Computed values

crystal & symmetry & system & method & remark & C$_{Q}$(¹¹⁵In) [MHz] \\
\hline
bixbyite diindium trioxide & Ia-3, No. 206 & Be substituting for In (BeIn), charge +1, spin 1, on the In site with 6 O at a mean 2.19 Å, about C1 symmetry, nucleus: In with 6 O at 2.14 to 2.32 Å, 2.14 Å from the atom with the most spin & r²SCAN on HSE06 geometries & a lower, rearranged state exists; the sign means little, as η is near 1 & 60.0 \\